Computed values

1. cubic scandium oxide (Ia3̄), F_O-V_O complex, charge -3, atom: Sc with 4 O at 2.06 to 2.19 Å and 1 F at 2.53 Å, 2.0 Å from the defect: r2SCAN (remark: leaves out electrons in basins with no nucleus) Sc Bader charge q (ground state) 1.36 e, Sc Bader charge variation ΔQ with respect to the perfect lattice -0.71 e
2. bare Cu(111), Sc atom (bonded to H and 11 C, and to Cu of the surface) of intact adsorbed ScCp3, coverage 1.14 per nm²: r2SCAN on r2SCAN+rVV10 geometries (remark: partly dissociated, with a bond stretched by over 18%) ground-state q_Bader(Sc) 1.72 e, Sc Bader charge (core-hole state, incl. hole charge) 1.42 e, extra electrons in the adsorbate's Bader volumes with the core hole relative to the ground state (overestimate of charge transfer) 1.06